Computed values

| Formula | Space group | System | Functional | Remark | Result | observed |
|---|---|---|---|---|---|---|
| PbO | - | sheet | DFT-HSE06 | - | conduction band minimum below the vacuum level 1.74 eV | - |
| Ga3In2Sb5 | R3m | neutral Sb vacancy (site 1 of 5), 30-atom cell | DFT-PBEsol | - | mean outward relaxation of the nearest neighbours around the defect -0.581 Å; max. displacement of host atoms 0.800 Å | - |
| 1T-TiSe2 | P-3m1 | neutral Li interstitial, 27-atom cell | LDA (VWN) | - | D(E) averaged from about 0.4 eV below to about 0.4 eV above EF 0.363 states/eV per atom | - |
| Ag3Sn | - | (100) film, about 7 Å thick | DFT (LDA) | doubtful | D(E) averaged from about 0.2 eV below to about 0.2 eV above EF 0.306 states/eV per atom | - |
| tetragonal BaZrO3 | I4/mcm, #140 | N_O center (site 1 of 2), 1 in 18 | DFT-PBEsol | - | net μ_spin per cell 1.001 μB; largest local magnetic moment (spin contribution) 0.491 μB | - |
| orthorhombic SnPb3SSe2Te | Pmmm, #47 | - | HSE06@PBE | doubtful: the k-points may have missed a band edge, or a crossing of bands | calculated energy gap between occupied and unoccupied states 0.000 eV | - |
| (001)-oriented alpha-cristobalite SiO2 surface | P41212, #92 | 7.0 Å film | PW91 | doubtful: it includes the strain energy of another functional's geometry | surface energy 1.97 J/m2 | SiO2 (phase not stated): mean surface energy = 0.3 J/m² |
| AgCuIn4 | I422 | (100) surface, 13.7 Å film | DFT-r2SCAN | - | D(E) averaged from about 0.2 eV below to about 0.2 eV above EF 0.423 states/eV per atom | - |